* Pt<sub>3</sub>Cu (C2/m), neutral point defect V<sub>Pt</sub> (next to 12 Pt), 36-atom cell, Pt-rich: r²SCAN+D3(BJ) energy of formation 0.98 eV
* V<sub>8</sub>GaC<sub>4</sub> (P-1), neutral point defect Ga<sub>V</sub> (site 1 of 4), 26-atom cell, from the pure elements: PET-MAD-S 1.6 (machine-learned potential) energy of formation 2.39 eV
* Sr<sub>3</sub>Au<sub>4</sub>Al<sub>2</sub> (C2/m), neutral point defect Sr<sub>i</sub>, 27-atom cell, from the pure elements: PET-OMat-S (machine-learned potential) energy of formation 1.67 eV
* Mn<sub>5</sub>Co<sub>6</sub>Ge (Immm), neutral point defect Ge<sub>Mn</sub> (site 2 of 3), 24-atom cell, from the pure elements: GGA-PBEsol energy of formation -0.69 eV
* Ga<sub>5</sub>AlAs<sub>3</sub>Sb<sub>3</sub> (P3m1), neutral point defect As<sub>Ga</sub> (site 3 of 5), 48-atom cell, from the pure elements: vdW-DF3-opt2 (remark: doubtful: it includes the strain energy of another functional's geometry) energy of formation 1.45 eV
* Y<sub>8</sub>Si<sub>3</sub>Te<sub>4</sub>Se (R-3m), neutral point defect V<sub>Y</sub> (next to 3 Si and 3 Te), 32-atom cell, from the pure elements: rMS-RPBEl (remark: doubtful: it includes the strain energy of another functional's geometry) energy of formation 4.24 eV
* Ni<sub>5</sub>Sn (R32), neutral point defect Sn<sub>Ni</sub> (next to 10 Ni and 2 Sn), 24-atom cell, Ni-rich: BLYP (remark: doubtful: it includes the strain energy of another functional's geometry) energy of formation 1.19 eV
* Co<sub>3</sub>NiGe<sub>8</sub> (C2), neutral point defect Ge<sub>i</sub>, 36-atom cell, from the pure elements: GGA-PBEsol energy of formation 2.67 eV
* Rh5NiAl4 (P4/mmm), neutral Al vacancy (8-fold site), 40-atom cell, from the pure elements: r²SCAN energy of formation 3.09 eV
* WMo (Amm2), neutral Mo-on-W antisite (site 3 of 3), 36-atom cell, Mo-rich: TM (remark: doubtful: it includes the strain energy of another functional's geometry) energy of formation -0.01 eV
* Y2Au3AgGa4 (P-4m2), neutral Au vacancy (5-fold site), 30-atom cell, from the pure elements: rMS-RPBEl (remark: doubtful: it includes the strain energy of another functional's geometry) energy of formation 1.57 eV
* Hf3Nb3TiC7 (Cm), neutral C vacancy (site 2 of 7), 42-atom cell, from the pure elements: HSE (remark: doubtful: it includes the strain energy of another functional's geometry) energy of formation -0.34 eV
* Ba<sub>3</sub>Cu<sub>3</sub>Si<sub>2</sub> (R-3m), neutral point defect Ba<sub>Cu</sub>, 32-atom cell, from the pure elements: BEEF-vdW (remark: doubtful: it includes the strain energy of another functional's geometry) energy of formation 2.56 eV
* MgCd<sub>5</sub>STe<sub>5</sub> (P3m1), neutral point defect S<sub>Te</sub> (site 2 of 5), 36-atom cell, from the pure elements: HSE (remark: doubtful: it includes the strain energy of another functional's geometry) energy of formation -0.26 eV
* In<sub>3</sub>AlN<sub>2</sub>As<sub>2</sub> (Pm), neutral point defect As<sub>Al</sub> (4-fold site), 32-atom cell, from the pure elements: r²SCAN+SOC (remark: doubtful: it includes the strain energy of another functional's geometry) energy of formation 2.44 eV
* ordered CdSe<sub>0.5</sub>Te<sub>0.5</sub> (Pmm2), neutral point defect V<sub>Cd</sub> (site 5 of 6), 24-atom cell, from the pure elements: PET-OMat-S (machine-learned potential) energy of formation 2.43 eV
* Hf<sub>2</sub>RhNiCu<sub>2</sub>Al<sub>2</sub> (P-4m2), neutral point defect Hf<sub>Rh</sub>, 32-atom cell, from the pure elements: r²SCAN-L (remark: doubtful: it includes the strain energy of another functional's geometry) energy of formation 3.90 eV
* ordered Mg<sub>0.5</sub>Zn<sub>0.5</sub>O (P6<sub>3</sub>mc), neutral point defect V<sub>O</sub> (next to 1 Mg and 3 Zn), 32-atom cell, from the pure elements: DFT-LDA (remark: doubtful: it includes the strain energy of another functional's geometry) energy of formation 5.07 eV
* LiCdPSe4 (I-4), neutral Cd-on-Li antisite, 35-atom cell, from the pure elements: MACE-MPA-0+D3(BJ) (machine-learned potential) energy of formation 1.16 eV
* LaNi3GaB (P-31m), neutral Ni-on-B antisite, 36-atom cell, from the pure elements: PET-OMat-S (machine-learned potential) energy of formation 2.00 eV
* HfVPd3Te10 (P1, #1), Vac_Te^0 (site 5 of 10), 30-atom supercell, referenced to the pure elements: SevenNet-l3i5 (machine-learned potential) energy of formation 0.81 eV
* Y<sub>4</sub>Sb<sub>3</sub>Bi (Pm-3m), neutral point defect V<sub>Y</sub> (next to 6 Sb), 32-atom cell, from the pure elements: HSE (remark: doubtful: it includes the strain energy of another functional's geometry) energy of formation 5.51 eV
* Ti<sub>4</sub>AuAg (P4/mmm), neutral point defect Au<sub>Ti</sub> (next to 4 Au and 8 Ti), 24-atom cell, from the pure elements: PET-OMat-S (machine-learned potential) energy of formation 0.34 eV
* Cd5SeTe4 (I-4m2), neutral Se-on-Te antisite (site 2 of 2), 30-atom cell, from the pure elements: DFT-LDA energy of formation -0.27 eV
* La<sub>8</sub>PtGe<sub>5</sub> (I-4), neutral point defect V<sub>Ge</sub> (site 2 of 2), 28-atom cell, from the pure elements: r²SCAN+SOC (remark: doubtful: it includes the strain energy of another functional's geometry) energy of formation 2.60 eV
* Pb<sub>7</sub>S<sub>6</sub>Se (R-3), neutral point defect Se<sub>S</sub>, 28-atom cell, from the pure elements: PET-MAD-S 1.6 (machine-learned potential) energy of formation 0.08 eV
* ordered InAs<sub>0.375</sub>Sb<sub>0.625</sub> (R3m), neutral point defect V<sub>In</sub> (site 2 of 8), 48-atom cell, from the pure elements: PET-OMat-S (machine-learned potential) energy of formation 1.99 eV
* Mg<sub>14</sub>InSn (P4/mmm), neutral point defect V<sub>Mg</sub> (site 3 of 5), 32-atom cell, from the pure elements: AM05 (remark: doubtful: it includes the strain energy of another functional's geometry) energy of formation 0.73 eV
* Ti<sub>2</sub>RuB<sub>2</sub> (P4/mbm), neutral point defect Ru<sub>Ti</sub>, 30-atom cell, from the pure elements: GGA-PBEsol energy of formation 2.28 eV
* r-BN (R3m), neutral B interstitial, 50-atom cell, B-rich: DFT-LDA (remark: doubtful: it includes the strain energy of another functional's geometry) energy of formation 6.60 eV
* Hf<sub>3</sub>NbAl<sub>2</sub>C<sub>2</sub> (P3m1), neutral point defect C<sub>i</sub>, 32-atom cell, from the pure elements: rMS-RPBEl (remark: doubtful: it includes the strain energy of another functional's geometry) energy of formation 1.17 eV
* K4Ta3NbO12 (Im-3m), neutral K vacancy, 40-atom cell, from the pure elements: SCAN+rVV10 energy of formation 5.07 eV